Computed values

## MgAg2Au3 (space group Cmmm), (010) surface
r²SCAN results
surface energy: 0.99 J/m^2

## GaSnBi (space group I4mm), (107) surface
r2SCAN+rVV10 results
remark: perhaps lowered by a distortion
surface energy: 0.49 J/m^2

## AgCr2Se4 (100) surface (space group #227)
r²SCAN results
surface energy: 0.61 J/m^2

## Ba3MgSi8 (space group R32), (21-31) surface
r²SCAN results
surface energy: 0.63 J/m^2

## Fe3InGe2 (11-21) surface (space group #191)
r²SCAN results
surface energy: 1.42 J/m^2

## GaVO4 (space group I-4), (110) surface
r²SCAN results
remark: may be polar
surface energy: 0.86 J/m^2

## Zr8O3N (100) surface (space group #10)
r²SCAN results
surface energy: 1.79 J/m^2

## ErFe4B (space group P6/mmm), (10-11) surface
r²SCAN results
surface energy: 2.32 J/m^2

## SrGa4Se7 (010) surface (space group #31)
r2SCAN+rVV10 results
surface energy: 0.60 J/m^2

## Tl2Cu2SnTe4 (space group Ibam), (001) surface
r²SCAN results
surface energy: 0.16 J/m^2

## Hf2TaMn3 (space group P-3m1), (01-12) surface, no spin
PBEsol results
surface energy: 2.76 J/m^2

## LaCuGe2 (110) surface (space group #63)
r²SCAN results
surface energy: 1.08 J/m^2

## Re2C (10-11) surface (space group #160)
r²SCAN results
surface energy: 3.05 J/m^2

## InAlSb2 (space group P-4m2), (112) surface
r2SCAN+rVV10 results
surface energy: 0.64 J/m^2

## trirutile-type magnesium bismuthate (213) surface
r²SCAN results
surface energy: 1.02 J/m^2

## RbW2O6 (space group R3m), (20-25) surface
r²SCAN results
remark: perhaps lowered by a distortion
surface energy: 0.66 J/m^2

## Fe2O(SO4)2 (space group C2/m), (11-1) surface
r2SCAN+U results
surface energy: 0.56 J/m^2

## Pa3Au4Zn2 (space group C2/m), (001) surface
r2SCAN+rVV10 results
surface energy: 1.67 J/m^2

## Y5Bi4Te (310) surface (space group #87)
r2SCAN+rVV10 results
surface energy: 0.65 J/m^2

## TaW7 (321) surface (space group #229)
r²SCAN results
surface energy: 3.78 J/m^2

## Mg2ZnS3 (13-3) surface (space group #9)
r2SCAN+rVV10 results
surface energy: 0.74 J/m^2

## CoBe2 (space group Fd-3m), (110) surface
r²SCAN results
surface energy: 2.58 J/m^2

## Ba3ZnO4 (space group R-3c), (0001) surface
r²SCAN results
surface energy: 0.53 J/m^2

## Ag2HgGeS4 (101) surface (space group #121)
r²SCAN results
surface energy: 0.32 J/m^2